DFT results

## InGaZnO4 in the amorphous phase, O atom (neighbours Ga at 1.88 Å (which has 4 O), Ga at 1.95 Å (5 O), Zn at 2.03 Å (4 O), In at 2.14 Å (5 O)), defect-free, quenched sample 8, 1 eV broadening, energy scale calibrated to ZnO's measured peak
r2SCAN with a full core hole results
remark: not checked against measurements; a learned potential made the glass
σ_peak (O K-edge absorption, 1st of 2 peaks): 1.33 Mb
O K-edge XAS peak cross-section (peak 2 of 2): 0.47 Mb